Computed values

When Zn2SnO4 (P4122) with W on 12.5% of the Sn sites (1.5×10²¹ cm⁻³) (periodic array of neutral dopants, at the undoped r2SCAN lattice, no spin-orbit coupling) is calculated with LAK on r2SCAN geometries (remark: not checked against measurements; dopant states pin the Fermi level, so the carrier count is an estimate), the average energy of the next-to-lowest majority-spin W d band within the conduction band, from the valence band edge is 3.78 eV, the lower edge of the second-lowest majority-spin W d resonance in the conduction band relative to the valence band maximum is 3.65 eV, the top of the second-lowest majority-spin W d level in the conduction band above the valence band edge is 3.94 eV, the electron occupancy of the next-to-lowest majority-spin W d level lying in the conduction band is 0.0 % and the share on W of the second-lowest majority-spin W d level in the conduction band is 65 %. When COOH adsorbed on Rh(111) precovered with 1.9 (MeCp) per nm² (1.57 nm² cell) is calculated with rev-vdW-DF2, the net charge of the adsorbed species by Bader analysis is -0.35 e, the adsorbate-induced work function change is 0.20 eV and the highest-frequency harmonic mode of the adsorbate is 3497 cm-1. We ran r2SCAN on HSE06 geometries on rhenium incorporated on the silicon sublattice in beta-Si3N4 (P63/m) (charge 0, spin 1/2, about Cs symmetry, nucleus: Re with 5 N at 1.89 to 2.58 Å, part of the defect and with the most spin) (remark: transition-metal guests' couplings missed their lab check; the orbital term is left out, and may be large) and found that its anisotropic ¹⁸⁷Re hyperfine constant b (A∥ = a + 2b) is -194 MHz. When the recoil ejection of HfCl from the surface of hydroxylated monoclinic HfO2(-111) (2.3 terminal and 2.3 bridging OH per nm²) with OH replaced by Cl at 3.1 per nm² (kick along the outward normal to the group HfCl as a whole with ligands that it shared with its neighbours, which has 6 Hf-O, 1 Hf-Cl and 1 Cl-Hf bonds to the surface and whose Hf lies 2.51 Å below the highest atom, 1.31 nm² cell at 0 K, one trajectory after a recoil of 24.47 eV) is calculated with r2SCAN molecular dynamics, the off-normal angle of the HfCl2O2 trajectory as it gets clear of the surface is 7 degrees, the E∥ of HfCl2O2 as it clears the surface is 0.06 eV, the E_kin (rot. + vib.) of the outgoing HfCl2O2 as it escapes the surface is 1.28 eV, the slab KE as the HfCl2O2 fragment clears the surface is 2.81 eV and the greatest atomic displacement in the substrate at the instant the recoiling HfCl2O2 escapes is 1.55 angstrom. When a surface O atom (bonded to Si, and to Mn of the adsorbate; 0.4 Å below the adsorbate-free surface's top heavy atom) beside the adsorbed product of the step O-Mn(EtCp)* + H2O → O-Mn(OH)* + EtCpH (earlier: Mn(EtCp)2 binds at O-H and loses EtCp as EtCpH) on α-cristobalite SiO2(101) with 4.9 Q³ silanols/nm² (coverage 0.61 per nm²) is calculated with HSE06 ΔSCF on r2SCAN+rVV10 geometries (remark: its lab check passed, but had no case like this; the product may have lower forms), the O 1s BE (vs. E_vac of the adsorbate-free surface, one-point calibration to experiment) is 536.50 eV and the ΔEB(O 1s) relative to the substrate line is -1.45 eV. When a complex of nitrogen incorporated on the oxygen sublattice and nitrogen incorporated on the oxygen sublattice in anatase (TiO2) (charge +1, spin 1/2, about Cs symmetry, nucleus: Ti with 4 O at 1.88 to 1.93 Å and 2 N at 1.93 to 2.09 Å, 2.09 Å from the atom with the most spin) is calculated with DD-PBE0 on HSE06 geometries (remark: this charge is never the stable one), the site spin magnetisation (Voronoi-cell integration) is 0.036 electrons. When osmium diffusing by the vacancy mechanism in ScAl3 (Pm-3m) (on Al's site, paired with a vacancy of Al) is calculated with DFT-r2SCAN, the QTAIM charge of Os in the ground-state configuration is -3.75 e, the μ(Os) in the lowest-energy state is 0 μ_B, the defect-induced volume change upon relaxation, lowest-energy state is -4.6 Å^3, the nearest osmium-aluminum separation in the lowest-energy state is 2.73 angstrom and the nearest osmium-scandium separation in the lowest-energy state is 2.85 angstrom. We ran rev-vdW-DF2//r2SCAN+rVV10 on the removal of one surface atom as SiF3(g) on F-terminated Si(111) (one F per top Si atom) with 6.9 F per nm² additionally adsorbed (1.15 nm² cell) (remark: not checked against measurements; a rebuilt layer, which a real surface needn't reach; an upper bound) and found that its ΔE_rem (minimum over sites found, any ligands supplied by the surface) is 2.48 eV. We ran DD-PBE0 on HSE06 geometries on Pd on Al's site in wurtzite AlN (P63mc) (charge -1, spin 1, about Cs symmetry, nucleus: Pd with 4 N at 2.13 to 2.16 Å, part of the defect and with the most spin) and found that its site spin magnetisation (Voronoi-cell integration) is 1.162 electrons. We ran DFT-PBEsol on the band of the O-H stretch of hydrogen-bonded OH bonded to two Al and Hf (the lower in wavenumber of 2 such; one mode per cell) at the reacting site after the step O-H* + Hf(OMe)4 → O-Hf(OMe)3* + MeOH on hydroxyl-terminated α-Al2O3(0001) (15.3 μ-OH/nm²) (1.4 nm² cell) (remark: not checked against measurements; the product may have lower forms) and found that its IR intensity per cell with the field normal to the surface is 0.4 km/mol. When osmium incorporated on the molybdenum sublattice in AlMo3 (Pm-3n) is calculated with RPBE on r2SCAN geometries (remark: not checked against measurements), the solution energy of Os relative to bulk Os and bulk Mo is 0.25 eV. We ran RPBE//r2SCAN+rVV10 on the reaction SbCl3(g) → SbCl2* + Cl* (dissociative adsorption; the two halves go to opposite ends of two neighbouring dimers) at whichever two nearby dimer atoms give the lowest path (bare Ge and bare Ge) on clean Ge(001)-2×1 (2.56 nm² cell) (remark: not checked against measurements) and found that its reaction energy at the most stable site found, from separated reactants to product is -1.13 eV. When H2O* dissociation to OH* and H* on Ru(0001) with 1.9 preadsorbed methylcyclopentadienyl groups per nm² (1.59 nm² cell) is calculated with RPBE//rev-vdW-DF2, the forward activation barrier from the adsorbed reactant is 0.75 eV and the reverse Ea relative to isolated adsorbed products is 1.18 eV. We ran DFT-r2SCAN on a Zn atom (bonded to 4 O; 3.73 Å from the defect) at an O vacancy (charge +2; the missing O was bonded to 1 In and 2 Zn; nearest metals Zn at 2.1 Å, Zn at 2.1 Å, In at 2.5 Å, In at 3.4 Å and Zn at 3.5 Å) in a-In-Zn-O (cation ratio In:Zn = 1:1) (remark: such values missed their lab check; a learned potential made the glass) and found that its ⁶⁷Zn quadrupolar coupling constant C_Q is 16.9 MHz and its EFG asymmetry parameter η is 0.83. We ran optB86b-vdW on r2SCAN geometries on Hf on W's site in WC (P-6m2) (rich limits set by the pure elements or spontaneous vacancies, ignoring other compounds) (remark: not checked against measurements; may not be converged with the cell's size) and found that its solution energy of Hf under W-rich conditions, relative to bulk Hf is 0.68 eV and its solution energy of Hf under C-rich conditions, relative to bulk Hf is 0.19 eV. We ran r2SCAN with semicore states on a Ga atom (bonded to 4 O at 1.82 to 1.87 Å) in a-In-Ga-O (cation ratio In:Ga = 1:2) (defect-free, quenched sample 8) (remark: such values missed their lab check; a learned potential made the glass; the sign means little, as η is near 1) and found that its ⁷¹Ga quadrupole coupling constant (C_Q) is -10.0 MHz.